First-principles data

Within r2SCAN meta-GGA, the (1 0 0) facet of BaZn2Sb2 [P4/nmm, tetragonal] (thickness t = 7.6 Å) is found to have an average DOS within approximately ±0.2 eV of the Fermi level of 0.456 states/eV per atom.
Within GGA-PBEsol, a thin film exposing the (10-10) face of VNi3 (thickness t ≈ 8 Å) is found to have an average DOS within approximately ±0.2 eV of the Fermi level of 0.738 states/eV per atom.
SrHfPt [P4/nmm, tetragonal] was studied in rev-vdW-DF2, where its average DOS within approximately ±0.2 eV of the Fermi level equals 0.877 states/eV per atom.
Within GGA-PBEsol, the (0 1 0) facet of ScNiP [Pnma, orthorhombic] (thickness t = 7.4 Å) is found to have an average DOS within approximately ±0.2 eV of the Fermi level of 0.501 states/eV per atom.